Within RPBE on r²SCAN geometries, the recoil ejection of Cl from the surface of Si(100)-(2×1), with one H on each dimer atom, then modified (added HCl: 0.8 per nm²) (kick along the outward normal to the Cl atom, which has 1 Cl-Si bond to the surface and is outermost, 1.18 nm² cell at 0 K) (remark: the same calculation in r2SCAN missed its lab check on differences between elements' cohesive energies) is found to have an unrelaxed removal energy of neutral Cl (all atoms fixed) of 3.91 eV.
Ti(NH₃)Cl₂* → Ti(NH₃)Cl* + Cl* on N/Ti-terminated TiN(100) was studied in RPBE//rev-vdW-DF2 (remark: this method puts whole depositions too far uphill), where its reaction energy with each species adsorbed separately equals 1.06 eV.